First-principles data

Q: What does rev-vdW-DF2 give for solid Ga2(NEt2)2(tBu)2Cl2 (molecular crystal, space group P-1, Z = 1 in the primitive cell) (remark: this method missed its lab check on differences between like compounds; melting and decomposition are ignored; this method overstates metal-organics' vapor pressures, on average over tenfold; a very soft mode may overstate the entropy and pressure; this functional's sublimation energies depend on the pseudopotentials)?
A: The log10 of the vapor pressure in Pa at 25 °C is -6.3, the log10 of the vapor pressure in Pa at 150 °C is 0.6, the log10 of the vapor pressure in Pa at 200 °C is 2.4, the log10 of the vapor pressure in Pa at 250 °C is 3.8 and the sublimation point at 1 Torr is 465 K.